First-principles data

surface step Rh(CH2CHCH2)2* + H* → Rh(CH2CHCH2)* + CH3CHCH2* on the (100) face of rhodium
functional: rev-vdW-DF2
remark: this method puts whole depositions too far uphill
reaction energy with each species adsorbed separately: 0.35 eV

the reaction C2H2* → 2 CH* on Sc/Si-terminated ScSi(010) (axes c < a < b)
functional: RPBE//rev-vdW-DF2
remark: not checked against measurements
reaction energy with each species adsorbed separately: 0.19 eV

the reaction SiCl3* → SiCl2* + Cl* on Ni-terminated δ-Ni2Si(100) (axes b < a < c) precovered with 5.7 SiCl per nm², 1.05 nm² cell
functional: RPBE//rev-vdW-DF2
remark: not checked against measurements; the layer rearranges into a higher form than its reference, and a lower one may exist
reaction energy with each species adsorbed separately: -0.81 eV

MoSi2(110) surface step SiFCH3(a) → SiCH3(a) + F(a) (tetragonal phase, Mo/Si-terminated)
functional: RPBE//rev-vdW-DF2
remark: not checked against measurements
reaction energy with each species adsorbed separately: 0.06 eV

Si2H6(ads) → SiH3SiH2(ads) + H(ads) on Me-amd-precovered (1.9 nm⁻²) Ni/Si-terminated NiSi(111), 1.54 nm² cell, Me-amd: N,N'-dimethylacetamidinate
functional: r2SCAN+rVV10//rev-vdW-DF2
remark: not checked against measurements; an adsorbed state may be short-lived; the layer rearranges into a higher form than its reference, and a lower one may exist; the search may have missed a lower arrangement of the layer
reaction energy with each species adsorbed separately: -1.16 eV

amorphous SiO2 surface with 4.1 OH groups per square nanometer, reaction O-H* + O-BF2* → (O)2BF* + HF (later ligand exchange; following O-H* + BF3 → O-BF2* + HF; the grafted B is bonded to one O and one OH of the surface), in-plane supercell area of 1.45 nm²
functional: rev-vdW-DF2//r2SCAN+rVV10
remark: not checked against measurements; one patch of a glass that a learned potential made
reaction energy to the separated products: 0.75 eV
ΔEr (to separated products, best site found): 0.55 eV
ΔEr to the adsorbed state, before desorption: 0.43 eV
desorption energy of the gas-phase product: 0.32 eV

hydrogen-passivated Si(100)-2×1 surface with one hydrogen atom on each dimer atom, etch step (*Si)2(*SiH)Si• + Cl2(g) → (*Si)2(*SiH)SiCl + Cl(g) (the dangling bond taking Cl from Cl2), simulation cell of 1.18 nm²
functional: r2SCAN+rVV10
remark: not checked against measurements; other bonds change too; without the halogen atom's spin-orbit coupling
ΔE (separated reactants → separated products): -1.69 eV
energy change on forming the adsorbed products from the separated reactants: -3.58 eV

surface step CH3NC(CH3)NCH2* + O* → CH3NC(CH3)NCH* + OH* on the (111) face of copper
functional: RPBE//rev-vdW-DF2
remark: not checked against measurements
reaction energy with each species adsorbed separately: 0.01 eV

the reaction MoO2Cl2* + SiI3* → MoO2Cl* + SiClI3* on Si-terminated Mo5Si3(110)
functional: rev-vdW-DF2
remark: this method puts whole depositions too far uphill
reaction energy with each species adsorbed separately: -0.46 eV

decomposition of surface-bound N2H4 to surface-bound NH2NH and H on Ir(111) with 7.8 coadsorbed F atoms per nm², in-plane cell area 1.03 nm²
functional: optB88-vdW//rev-vdW-DF2
remark: not checked against measurements
reaction energy with each species adsorbed separately: 0.73 eV

reaction Hf(CH3O)(MeCp)2(CH3)* → Hf(CH3O)(MeCp)2(CH2)* + H* on Hf/N-terminated HfN(100)
functional: rev-vdW-DF2
remark: this method puts whole depositions too far uphill
reaction energy with each species adsorbed separately: 0.09 eV

ZrBr3* dissociation to ZrBr2* + Br* on the (110) face of Al-terminated D0₂₃ (ZrAl3-type) ZrAl3
functional: r2SCAN+rVV10//rev-vdW-DF2
remark: this method puts whole depositions too far uphill
reaction energy with each species adsorbed separately: -0.30 eV